Calculated properties

| Crystal | Symmetry | Theory | Calculated energy band gap [eV] |
|---|---|---|---|
| NaTaAs2 | I-42d | DFT-r2SCAN | 0.98 |